LDA+U gives tetragonal gallium vanadate [No. 82] a computed E$_g$^dir of 3.973 eV. DFT-HSE06 predicts that trigonal LiTlGeF$_6$ [No. 149] has a computed E$_g$^dir of 6.571 eV. evGW@r2SCAN gives trigonal MgZn$_5$Te$_6$ [No. 156] a computed E$_g$^dir of 2.834 eV. HISS gives rhombohedral Y$_2$In$_2$AlN$_5$ [No. 166] a computed E$_g$^dir of 3.430 eV.